First-principles data

In4GaAlNP5 (Cm) was studied in r²SCAN (remark: doubtful: the cell and its end members may not have kept one structure), where its energy of mixing from In5AlNP5 and Ga5AlNP5 in the Cm structure equals 58.34 meV/atom.